First-principles data

According to HSE, platinum at the nickel position (12-fold site) in zirconium nickel silicide ZrNi5Si (P4/mmm) (1 in 20) has a substitution energy E_sub of -1.10 eV.

According to AM05, potassium at the barium position in barium magnesium tin arsenide BaMgSnAs2 (Cc) (1 in 6) (remark: doubtful: it includes the strain energy of another functional's geometry) has a substitution energy E_sub of 1.30 eV.